water-phase oxidation of Si-Si in the silicon model cluster SiH(OH)₂-SiH₃ by peroxyacetic acid with HF, stepwise oxidation mechanism, with 3 additional explicit waters, etchant as a preformed complex at 1 M
functional: PBE0-D3(BJ)/SMD//B3LYP-D4
remark: this method missed its lab check; the change with temperature is unreliable
log10 of the pseudo-first-order Eyring rate constant per bond in s⁻¹ at 80 °C and 1 mol/L preassociated etchant: 2.5

the aqueous cleavage of the Si-N bond of SiCl(OH)2-NHSiH3 (a cluster model of nitride with leftover Cl) by HO2⁻ (keeping its O-O bond), 3 further explicit waters, etchant at 1 mol/L, associative path
functional: PBE0-D3(BJ)/SMD//B3LYP-D4
remark: this method missed its lab check; the change with temperature is unreliable; ωB97M-V's Si-N barriers are far below those from measured etch rates
log10 of the pseudo-first-order Eyring rate constant per bond in s⁻¹ at 80 °C and 1 mol/L etchant: 4.5

cleavage of the Ge–Si bond by aqueous OH⁻ in the Ge(SiH₃)(OH)F-SiH₃ cluster model of SiGe, associative pathway, 3 additional explicit waters, etchant concentration 1 mol/L
functional: PBE0-D3(BJ)/SMD//B3LYP-D4
remark: this method missed its lab check; the change with temperature is unreliable; ωB97M-V's barriers for Ge and SiGe are far above those from measured etch rates
log10 of the pseudo-first-order Eyring rate constant per bond in s⁻¹ at 80 °C and 1 mol/L etchant: 0.7

the aqueous cleavage of the Si-O bond of Si(C6H5)(OH)2-OSiH3 (a cluster model of a low-k film or a silane's monolayer) by acid hydrolysis with H3O⁺, 3 further explicit waters, etchant at 1 mol/L, associative path
functional: PBE0-D3(BJ)/SMD//B3LYP-D4
remark: this method missed its lab check; the change with temperature is unreliable; probably too high, as the hydronium must stay beside the bond
log10 of the pseudo-first-order Eyring rate constant per bond in s⁻¹ at 80 °C and 1 mol/L etchant: -0.7
log10 of the pseudo-first-order Eyring rate constant per bond in s⁻¹ at 160 °C and 1 mol/L etchant: 0.0

the aqueous cleavage of the Ga-N bond of GaCl2(H2O)-NH2 (a cluster model of GaN) by HBr, 3 further explicit waters, etchant at 1 mol/L, its parts already together, a path on which the metal first binds the new group
functional: LC-ωPBE-D3(BJ)/SMD//B3LYP-D4
remark: this method missed its lab check; the metal has fewer neighbors than in many solids, so may react far more easily than its film; the metal may hold too few waters; ωB97M-V's barriers on metals are below measured ones
log10 of the pseudo-first-order Eyring rate constant per bond in s⁻¹ at 25 °C and 1 mol/L preassociated etchant: 3.6

Si–O bond cleavage in SiH₂(OSiH₃)–OSiH₃ (hydrogen silsesquioxane cluster model) by F⁻ in aqueous solution, associative pathway, 3 additional explicit waters, etchant concentration 1 mol/L
functional: LC-ωPBE-D3(BJ)/SMD//B3LYP-D4
remark: this method missed its lab check; the change with temperature is unreliable; rough, as its top isn't a saddle
log10 of the pseudo-first-order Eyring rate constant per bond in s⁻¹ at 80 °C and 1 mol/L etchant: 0.2

the aqueous cleavage of the Si-Si bond of Si(OH)2-Si on an edge of a ten-atom cage cut from silicon and capped with H, as on a (100) face (a cluster model of silicon) by water (helped by H3PO4), 3 further explicit waters, etchant at 1 mol/L, associative path
functional: PBE0-D3(BJ)/SMD//B3LYP-D4
remark: this method missed its lab check; the change with temperature is unreliable
log10 of the pseudo-first-order Eyring rate constant per bond in s⁻¹ at 80 °C and 1 mol/L etchant: -0.8
log10 of the pseudo-first-order Eyring rate constant per bond in s⁻¹ at 160 °C and 1 mol/L etchant: -0.5

the aqueous cleavage of the Ti-O bond of Ti(OH)3-OTi(OH)3 (a cluster model of TiO2) by HF, no further explicit waters, etchant at 1 mol/L, a path on which the metal first binds the new group
functional: r²SCAN-D4/SMD//B3LYP-D4
remark: this method missed its lab check; the change with temperature is unreliable; the metal has fewer neighbors than in many solids, so may react far more easily than its film; the metal may hold too few waters; ωB97M-V's barriers on metals are below measured ones; forms with a further bridge, which can be much lower, were left out
log10 of the pseudo-first-order Eyring rate constant per bond in s⁻¹ at 80 °C and 1 mol/L etchant: 3.2

the aqueous cleavage of the Si-O bond of Si(CH=CH2)(CH3)2-OSiH3 (a cluster model of a silylated oxide or low-k film) by water (helped by H3PO4), 3 further explicit waters, etchant at 1 mol/L, associative path
functional: ωB97M-V/C-PCM//B3LYP-D4
remark: this method missed its lab check; the change with temperature is unreliable
log10 of the pseudo-first-order Eyring rate constant per bond in s⁻¹ at 80 °C and 1 mol/L etchant: -6.1
log10 of the pseudo-first-order Eyring rate constant per bond in s⁻¹ at 160 °C and 1 mol/L etchant: -4.5

the aqueous cleavage of the Hf-N bond of HfF3-NHHf(OH)3 (a cluster model of the oxidised surface of a nitride of Hf) by H2O2 (keeping its O-O bond), 3 further explicit waters, etchant at 1 mol/L, a path on which the metal first binds the new group
functional: LC-ωPBE-D3(BJ)/SMD//B3LYP-D4
remark: this method missed its lab check; the change with temperature is unreliable; the metal has fewer neighbors than in many solids, so may react far more easily than its film; the metal may hold too few waters; ωB97M-V's barriers on metals are below measured ones; forms with a further bridge, which can be much lower, were left out
log10 of the pseudo-first-order Eyring rate constant per bond in s⁻¹ at 80 °C and 1 mol/L etchant: 1.9

aqueous-phase In–N bond scission by HF + H₃O⁺ in the InN model cluster In(NH₂)₂(NH₃)-NHIn(NH₂)₂(NH₃), explicit solvation by 3 extra waters, 1 molar etchant in preassociated form, bond from metal to entering group formed first
functional: PBE0-D3(BJ)/SMD//B3LYP-D4
remark: this method missed its lab check; the change with temperature is unreliable; the metal has fewer neighbors than in many solids, so may react far more easily than its film; the metal may hold too few waters; ωB97M-V's barriers on metals are below measured ones; forms with a further bridge, which can be much lower, were left out
log10 of the pseudo-first-order Eyring rate constant per bond in s⁻¹ at 80 °C and 1 mol/L preassociated etchant: 1.0

neutral Ta–O bond hydrolysis in TaO(OH)₂–OTaO(OH)₂ (Ta₂O₅ cluster model) in water, hydrolysis in pure water, 2 additional explicit water molecules
functional: PBE0-D3(BJ)/SMD//B3LYP-D4
remark: this method missed its lab check; the change with temperature is unreliable; rough, as its top isn't a saddle; the metal has fewer neighbors than in many solids, so may react far more easily than its film; the metal may hold too few waters; ωB97M-V's barriers on metals are below measured ones; forms with a further bridge, which can be much lower, were left out
log10(k_Eyring/s⁻¹) per bond at 80 °C in pure water: 5.9
log10(k_Eyring/s⁻¹) per bond at 160 °C in pure water: 7.2

cleavage of the Si–O bond by aqueous HF₂⁻ in the SiF₃-OSiH₃ cluster model of SiO₂, 1 explicit waters beyond the reactants, c(etchant) = 1 mol/L, associative
functional: DLPNO-CCSD(T)/CBS//B3LYP-D4 plus ωB97M-V/SMD solvation
remark: this method missed its lab check; the change with temperature is unreliable; with so few waters the barrier may be far off
log10 of the pseudo-first-order Eyring rate constant per bond in s⁻¹ at 80 °C and 1 mol/L etchant: 7.0

HF-induced splitting of Hf(OH)₃-OHf(OH)₃ (HfO₂ model cluster) at its Hf–O bond under aqueous conditions, no explicit water beyond the model, etchant concentration 1 mol·L⁻¹, initial binding of the new group at the metal
functional: LC-ωPBE-D3(BJ)/SMD//B3LYP-D4
remark: this method missed its lab check; the change with temperature is unreliable; the metal has fewer neighbors than in many solids, so may react far more easily than its film; the metal may hold too few waters; ωB97M-V's barriers on metals are below measured ones; forms with a further bridge, which can be much lower, were left out
log10 of the pseudo-first-order Eyring rate constant per bond in s⁻¹ at 80 °C and 1 mol/L etchant: 3.2

wet-chemical oxidation of the Ge-Ge bond in a Ge(GeH₃)(OH)₂-GeH₃ cluster representing germanium by aqueous PAA (peracetic acid), 3 more waters included explicitly, 1 mol dm⁻³ etchant, oxidation proceeds stepwise
functional: LC-ωPBE-D3(BJ)/SMD//B3LYP-D4
remark: this method missed its lab check; the change with temperature is unreliable; B3LYP-D4 and ωB97M-V disagree, so the saddle may be misplaced; ωB97M-V's barriers for Ge and SiGe are far above those from measured etch rates
log10 of the pseudo-first-order Eyring rate constant per bond in s⁻¹ at 80 °C and 1 mol/L etchant: -7.4

reaction in which H₂O₂ keeps its own O–O bond while splitting the Ga–O bond of Ga(OH)₂(H₂O)–OSi(OH)₃ (a cluster model of gallium silicate) in water, extra explicit waters: 3, etchant: 1 M, path: new group binds to the metal first
functional: r²SCAN-D4/SMD//B3LYP-D4
remark: this method missed its lab check; the change with temperature is unreliable; the metal has fewer neighbors than in many solids, so may react far more easily than its film; the metal may hold too few waters; ωB97M-V's barriers on metals are below measured ones; forms with a further bridge, which can be much lower, were left out
log10 of the pseudo-first-order Eyring rate constant per bond in s⁻¹ at 80 °C and 1 mol/L etchant: 6.0

Sn–O bond cleavage in the tin silicate cluster model Sn(OH)₃–OSi(OH)₃ by HF with H₃O⁺ in aqueous solution, explicit solvation by 3 extra waters, 1 molar etchant in preassociated form, bond from metal to entering group formed first
functional: ωB97M-V/C-PCM//B3LYP-D4
remark: this method missed its lab check; the change with temperature is unreliable; the metal has fewer neighbors than in many solids, so may react far more easily than its film; the metal may hold too few waters; ωB97M-V's barriers on metals are below measured ones; forms with a further bridge, which can be much lower, were left out
log10 of the pseudo-first-order Eyring rate constant per bond in s⁻¹ at 80 °C and 1 mol/L preassociated etchant: 3.4

the aqueous cleavage of the Ta-N bond of TaO(OH)2-NHTaO(OH)2 (a cluster model of the oxidised surface of a nitride of Ta) by HCl, 3 further explicit waters, etchant at 1 mol/L, its parts already together, a path on which the metal first binds the new group
functional: LC-ωPBE-D3(BJ)/SMD//B3LYP-D4
remark: this method missed its lab check; the change with temperature is unreliable; the metal has fewer neighbors than in many solids, so may react far more easily than its film; the metal may hold too few waters; ωB97M-V's barriers on metals are below measured ones; forms with a further bridge, which can be much lower, were left out
log10 of the pseudo-first-order Eyring rate constant per bond in s⁻¹ at 80 °C and 1 mol/L preassociated etchant: 5.4

aqueous-phase Y–O bond scission by HF + H₃O⁺ in the Y₂O₃ model cluster Y(OH)F(H₂O)-OY(OH)₂(H₂O), explicit solvation by 3 extra waters, 1 molar etchant in preassociated form, bond from metal to entering group formed first
functional: r²SCAN-D4/SMD//B3LYP-D4
remark: this method missed its lab check; the change with temperature is unreliable; the metal has fewer neighbors than in many solids, so may react far more easily than its film; the metal may hold too few waters; ωB97M-V's barriers on metals are below measured ones; forms with a further bridge, which can be much lower, were left out
log10 of the pseudo-first-order Eyring rate constant per bond in s⁻¹ at 80 °C and 1 mol/L preassociated etchant: 7.1

the aqueous cleavage of the Si-Br bond of Si(SiH3)3-Br (a cluster model of silicon after a halogen's etch) by F⁻, 6 further explicit waters, etchant at 1 mol/L, associative path
functional: r²SCAN-D4/SMD//B3LYP-D4
remark: this method missed its lab check; the change with temperature is unreliable; rough, as its top isn't a saddle
log10 of the pseudo-first-order Eyring rate constant per bond in s⁻¹ at 80 °C and 1 mol/L etchant: 7.6

oxidation of the Si-Si bond in the silicon cluster model SiH(OH)₂-SiH₃ by aqueous H₂O₂/HF, stepwise oxidation mechanism, with 3 additional explicit waters, etchant as a preformed complex at 1 M
functional: r²SCAN-D4/SMD//B3LYP-D4
remark: this method missed its lab check; the change with temperature is unreliable
log10 of the pseudo-first-order Eyring rate constant per bond in s⁻¹ at 80 °C and 1 mol/L preassociated etchant: 4.3

aqueous cleavage of the Si-H bond of Si(OH)₃-H by HF with H₃O⁺, 3 additional explicit water molecules, 1 M preassociated etchant, associative pathway
functional: DLPNO-CCSD(T)/CBS//B3LYP-D4 plus ωB97M-V/SMD solvation
remark: this method missed its lab check; the change with temperature is unreliable
log10 of the pseudo-first-order Eyring rate constant per bond in s⁻¹ at 80 °C and 1 mol/L preassociated etchant: -0.1

the aqueous cleavage of the Si-Ge bond of SiH2(GeH3)-GeH3 (a cluster model of SiGe) by OH⁻, no further explicit waters, etchant at 1 mol/L, associative path
functional: PBE0-D3(BJ)/SMD//B3LYP-D4
remark: this method missed its lab check; the change with temperature is unreliable; with so few waters the barrier may be far off; ωB97M-V's barriers for Ge and SiGe are far above those from measured etch rates
log10 of the pseudo-first-order Eyring rate constant per bond in s⁻¹ at 80 °C and 1 mol/L etchant: 7.5

Si-C bond breaking by H₃PO₄ in the water-solvated Si(OH)F₂-CH₃ cluster model of a low-permittivity organosilicate, associative pathway, 3 additional explicit waters, etchant concentration 1 mol/L
functional: LC-ωPBE-D3(BJ)/SMD//B3LYP-D4
remark: this method missed its lab check; the change with temperature is unreliable
log10 of the pseudo-first-order Eyring rate constant per bond in s⁻¹ at 80 °C and 1 mol/L etchant: -13.3
log10 of the pseudo-first-order Eyring rate constant per bond in s⁻¹ at 160 °C and 1 mol/L etchant: -10.5

HF-induced splitting of AlCl₂(H₂O)-NH₂ (AlN model cluster) at its Al–N bond under aqueous conditions, extra explicit waters: 3, etchant: 1 M, path: new group binds to the metal first
functional: LC-ωPBE-D3(BJ)/SMD//B3LYP-D4
remark: this method missed its lab check; the change with temperature is unreliable; the metal has fewer neighbors than in many solids, so may react far more easily than its film; the metal may hold too few waters; ωB97M-V's barriers on metals are below measured ones
log10 of the pseudo-first-order Eyring rate constant per bond in s⁻¹ at 80 °C and 1 mol/L etchant: 4.3

Sn–N bond-breaking step in wet etching of surface-oxidized tin nitride by aqueous H₂O₂ (Sn(OH)₃-NHSn(OH)₃ cluster, no O–O scission), extra explicit waters: 3, etchant: 1 M, path: new group binds to the metal first
functional: r²SCAN-D4/SMD//B3LYP-D4
remark: this method missed its lab check; the change with temperature is unreliable; the metal has fewer neighbors than in many solids, so may react far more easily than its film; the metal may hold too few waters; ωB97M-V's barriers on metals are below measured ones; forms with a further bridge, which can be much lower, were left out
log10 of the pseudo-first-order Eyring rate constant per bond in s⁻¹ at 80 °C and 1 mol/L etchant: 4.3

reaction of the F⁻ anion with Sc(OH)₂(H₂O)–OSc(OH)₂(H₂O) (model compound for Sc₂O₃) that cleaves the Sc–O linkage in water, extra explicit waters: 3, etchant: 1 M, path: new group binds to the metal first
functional: r²SCAN-D4/SMD//B3LYP-D4
remark: this method missed its lab check; the change with temperature is unreliable; the metal has fewer neighbors than in many solids, so may react far more easily than its film; the metal may hold too few waters; ωB97M-V's barriers on metals are below measured ones; forms with a further bridge, which can be much lower, were left out
log10 of the pseudo-first-order Eyring rate constant per bond in s⁻¹ at 80 °C and 1 mol/L etchant: 9.1

the aqueous cleavage of the Si-N bond of Si(NH2)2(OH)-NH2 (a cluster model of silicon nitride) by HF with HCl, 3 further explicit waters, etchant at 1 mol/L, its parts already together, associative path
functional: ωB97M-V/C-PCM//B3LYP-D4
remark: this method missed its lab check; the change with temperature is unreliable; ωB97M-V's Si-N barriers are far below those from measured etch rates
log10 of the pseudo-first-order Eyring rate constant per bond in s⁻¹ at 80 °C and 1 mol/L preassociated etchant: 9.1

the aqueous cleavage of the Si-O bond of Si(OSiH3)(OH)2-OH (a cluster model of SiO2) by H3PO4 with H3O⁺, 3 further explicit waters, etchant at 1 mol/L, its parts already together, associative path
functional: PBE0-D3(BJ)/SMD//B3LYP-D4
remark: this method missed its lab check; the change with temperature is unreliable
log10 of the pseudo-first-order Eyring rate constant per bond in s⁻¹ at 80 °C and 1 mol/L preassociated etchant: 1.1
log10 of the pseudo-first-order Eyring rate constant per bond in s⁻¹ at 160 °C and 1 mol/L preassociated etchant: 1.3

hydrolytic cleavage of the silicon–oxygen bond of the SiO₂ model compound SiF₃-OSiH₃ by H₃O⁺ in aqueous acid, associative pathway, 4 additional explicit waters, etchant concentration 1 mol/L
functional: LC-ωPBE-D3(BJ)/SMD//B3LYP-D4
remark: this method missed its lab check; the change with temperature is unreliable; probably too high, as the hydronium must stay beside the bond
log10 of the pseudo-first-order Eyring rate constant per bond in s⁻¹ at 80 °C and 1 mol/L etchant: 3.4
log10 of the pseudo-first-order Eyring rate constant per bond in s⁻¹ at 160 °C and 1 mol/L etchant: 3.4

aqueous oxidation of the Si-Si bond of SiF3-SiH2PH2 (a cluster model of phosphorus-doped silicon) by H2O2, 3 more waters included explicitly, 1 mol dm⁻³ etchant, oxidation proceeds stepwise
functional: LC-ωPBE-D3(BJ)/SMD//B3LYP-D4
remark: this method missed its lab check; the change with temperature is unreliable
log10 of the pseudo-first-order Eyring rate constant per bond in s⁻¹ at 80 °C and 1 mol/L etchant: 0.2

breaking of the silicon–nitrogen bond of Si(CH₃)(OH)₂-NHSiH₃, a cluster mimicking SiCN, by the F⁻ anion with the NH₄⁺ cation in water, 3 additional explicit water molecules, 1 M preassociated etchant, associative pathway
functional: PBE0-D3(BJ)/SMD//B3LYP-D4
remark: this method missed its lab check; the change with temperature is unreliable; ωB97M-V's Si-N barriers are far below those from measured etch rates
log10 of the pseudo-first-order Eyring rate constant per bond in s⁻¹ at 80 °C and 1 mol/L preassociated etchant: 2.1